Q: What does PET-OMat-S (machine-learned potential) give for Ti2CaS4 in #12?
A: The heat of formation is -1.58 eV atom⁻¹.

Task: estimate the PBE result for Ba2AlNbSe6 in P4/mmm.
Answer: heat of formation -1.16 eV atom⁻¹

Task: estimate the revPBE result for LiAuCl2 in Amm2.
Answer: heat of formation -0.87 eV atom⁻¹

Task: estimate the SevenNet-0 (machine-learned potential) result for Al2B2N3As in #25 (remark: doubtful: it includes the strain energy of another functional's geometry).
Answer: heat of formation -0.13 eV atom⁻¹

Task: estimate the LDA result for ordered Cs0.5Rb0.5F in #123.
Answer: heat of formation -2.86 eV atom⁻¹

Task: estimate the PET-OMat-S+D3(BJ) (machine-learned potential) result for AlB3As4 in P-6m2.
Answer: heat of formation 0.75 eV atom⁻¹

Q: What does PBE give for Al6Mn6Dy in #71?
A: The heat of formation is -0.25 eV atom⁻¹.

Task: estimate the PET-OMat-S (machine-learned potential) result for BSbGaAl2As5 in R3m.
Answer: heat of formation -0.03 eV atom⁻¹